DFT results

Task: estimate the HSE06 on r2SCAN geometries result for an O atom (bonded to 2 In and 1 Ga; 3.82 Å from the defect) at an O vacancy holding one H (charge +1; as H on metal; the missing O was bonded to 2 In and 2 Zn; nearest metals Zn at 2.0 Å, Zn at 2.0 Å, In at 2.1 Å, Zn at 3.2 Å and Ga at 3.3 Å) in amorphous phase of InGaZnO4 (270 K/ps quench) (remark: such values missed their lab check; a learned potential made the glass; includes a lasting rearrangement of the glass).
Answer: ¹⁷O quadrupolar coupling constant C_Q 5.39 MHz